First-principles data

NbMnPt2 in P4/mmm by r²SCAN → plasma frequency 4.08 eV, rms Fermi velocity 6.07 ×10⁵ m/s, resistivity times mean free path 20.1 ×10⁻¹⁶ Ω m², lowest plasma frequency 3.81 eV, highest plasma frequency 4.58 eV, resistivity times mean free path along best axis 17.7 ×10⁻¹⁶ Ω m²